| formula | space group | case | method | remark | electron affinity χ [eV] |
|---|---|---|---|---|---|
| Rb3MnH5 | I4/mcm | (101) surface, ending in half a plane of H over H and Rb, from the bulk band edges | r²SCAN | - | 1.61 |
| NiSnTeO6 | P-31c | (0001) surface, ending in half a plane of NiTe over 3 O, from the bulk band edges | HSE06 | - | 5.44 |
| triclinic Cl<sub>2</sub>O<sub>3</sub>RbSeY(001) | P-1 | Rb-terminated, with Cl, Cl, Se, O and O beneath, from the bulk band edges | r²SCAN | - | 1.69 |
| tetragonal Ti<sub>2</sub>Pt<sub>2</sub>GaSb (titanium platinum gallium antimonide) | I-42d | (001) slab, terminated by 2 Pt, with Ti<sub>2</sub>GaSb beneath, from the bulk band edges | HSE06 | - | 3.78 |
| La2Zn2O5 | Pnma | (100) surface, ending in 2 O over O, from the bulk band edges | HSE06 | - | 1.78 |
| monoclinic CsO<sub>12</sub>P<sub>4</sub>Tb(100) | P2<sub>1</sub> | O-terminated, with O and P beneath, from the bulk band edges | HSE06 | 4f levels left out | 2.17 |
| BiFe(SeO3)3 | P212121 | (001) surface, ending in Se over O, from the bulk band edges | r2SCAN+U | - | 4.08 |
| BaMgCoF6 | C2/c | (111) surface, ending in F over F and Mg, from the bulk band edges | r2SCAN+U | - | 2.34 |
| monoclinic Li<sub>3</sub>Ba<sub>2</sub>TaN<sub>4</sub> (lithium barium tantalum nitride) | C2/c | (001) slab, Li-terminated, with BaN beneath, from the bulk band edges | HSE06 | - | -0.02 |
| α-B<sub>3</sub>O<sub>6</sub>Pr(010) | - | terminated by 2 B, with 2 O beneath, from the bulk band edges | HSE06 | 4f levels left out | 1.01 |
| α-Y2Si2O7 | P-1 | (01-1) surface, ending in O over YO, from the bulk band edges | HSE06 | - | 1.00 |
| SrCaAuBi | F-43m | (111) surface, ending in half a plane of Au over Sr, from the bulk band edges | r2SCAN+rVV10 | - | 2.32 |
| triclinic Na<sub>6</sub>Be<sub>8</sub>O<sub>11</sub> (sodium beryllium oxide) | P-1 | (100) slab, terminated by 2 Be, with Be beneath, from the bulk band edges | HSE06 | - | 0.62 |
| orthorhombic BiS<sub>3</sub>Sb(103) | Pnma | S-terminated, with S, S, BiSb (out of BiSbS) and BiSbS beneath, from the bulk band edges | HSE06 | - | 3.97 |
| SrZr4(PO4)6 | R-3 | (0001) surface, ending in Zr over 3 O, from the bulk band edges | r²SCAN | - | 3.44 |
| orthorhombic PSi(001) | - | P-terminated, with 2 P beneath, from the bulk band edges | r2SCAN+rVV10 | - | 4.08 |